Computed values

[r2SCAN+U] orthorhombic sodium iron trifluoride (No. 63): shear modulus = 27 GPa, Young's modulus = 72 GPa
[r²SCAN] orthorhombic CuPd₃Er₄ (No. 25): bulk modulus = 90 GPa
[r²SCAN] tetragonal Al₄CuPt (No. 123), (101) slab: surface energy = 1.38 J/m²
[r2SCAN+rVV10] monoclinic BeZnGe₂N₄ (No. 7): bulk modulus = 199 GPa
[r²SCAN] hexagonal molybdenum dinitride (No. 187), Liᵢ (remark: may include the filling of a band): binding energy of one added Li atom = -1.26 eV, voltage for one added Li atom = -1.26 V
[r2SCAN+D4] trigonal Er₂AsBr₂ (No. 164) (remark: 4f levels left out): calculated band gap = 0.00 eV
[r2SCAN+U ΔSCF, scaled to measurement] yavapaiite-type BaGe(PO4)2 (C2/m): estimated energy of Ce³⁺'s lowest 4f-5d absorption = 4.09 eV
[DFT-LDA] monoclinic Sc₆N₅ (No. 12), (021) slab: work function = 2.87 eV